{"compound": "AgCu2Sn", "space_group": "Pmn21", "method": "r2SCAN meta-GGA", "calculated band gap [eV]": 0.00}
{"compound": "Zr3Si2", "space_group": "No. 127", "system": "(100) surface plane, t_film = 7.1 Å", "method": "DFT-LDA", "work function Φ [eV]": 3.80}
{"compound": "Ba2SrPt3Sb3", "space_group": "No. 155", "method": "r2SCAN meta-GGA", "density of states N(E) averaged over approximately E_F ± 0.2 eV [states/eV per atom]": 0.523}
{"compound": "Si2GeC", "space_group": "P-4m2", "method": "GFN1-xTB (tight binding)", "cell volume per atom [Å^3/atom]": 16.3}
{"compound": "SrCdF4", "space_group": "No. 123", "method": "vdW-DF", "electron band mass [m0]": 0.53}
{"compound": "PbHCl", "space_group": "No. 194", "system": "neutral missing Cl atom, 24-atom host supercell", "method": "vdW-DF-C09", "density of states N(E) averaged over approximately E_F ± 0.4 eV [states/eV per atom]": 0.157}
{"compound": "RbH2ZnOI3", "space_group": "No. 9", "method": "GGA-PBEsol", "mean separation ⟨d⟩ between zinc and its 4 closest neighbors [Å]": 2.615}
{"compound": "Zr3NbC4", "space_group": "R-3m", "system": "(11-20) surface, 6.6 Å film", "method": "GGA-PBE", "surface energy σ [J/m2]": 3.05}
{"compound": "lutetium orthotantalate (LuTaO4)", "space_group": "No. 7", "system": "(010) surface plane, t_film = 5.0 Å", "method": "DFT-LDA", "surface energy σ [J/m2]": 0.98}
{"compound": "ordered Ta0.5Nb0.5As0.5P0.5", "space_group": "No. 44", "system": "(010) surface plane, t_film = 6.8 Å", "method": "PET-OMat-S (machine-learned potential)", "surface energy σ [J/m2]": 2.32}
{"compound": "ordered LaAl0.5Ga0.5Se3", "space_group": "No. 146", "method": "HSE06 hybrid DFT", "remark": "doubtful: it includes the strain energy of another functional's geometry", "mixing energy relative to LaGaSe3 and LaAlSe3 in the R3c structure [meV atom⁻¹]": -0.080}
{"compound": "β-AlGaO3", "system": "(100) surface plane, t_film = 10.4 Å", "method": "GGA-PBE", "surface energy σ [J/m2]": 0.59}